compound & space group & system & theory & remark & CBM effective mass [m0] \\
\hline
rhombohedral Zn$_{4}$HfZr$_{3}$O$_{12}$ & R3 & - & GGA-PBEsol & - & 0.46 \\
cubic Li$_{4}$Zn$_{4}$AsP$_{3}$ & P-43m & - & r²SCAN & - & 0.30 \\
HfSn2N4 & P21/m & - & r²SCAN & - & 0.31 \\
cubic NaLi$_{3}$TiSe$_{4}$ & P-43m & - & r²SCAN & doubtful & 2.27 \\
La2YNbO7 & Ama2 & - & GGA-PBE & doubtful & 1.67 \\
rhombohedral In$_{2}$TeSe & R3m & two-dimensional structure, 1L nanosheet & PBE+D3(BJ) & - & 0.17 \\
tetragonal ScTi$_{2}$TaO$_{8}$ & I-4 & - & GGA-PBEsol & doubtful & 1.24 \\
monoclinic Bi$_{2}$Sb$_{2}$TeS$_{5}$ & Cm & - & PBE+D3 & - & 0.52 \\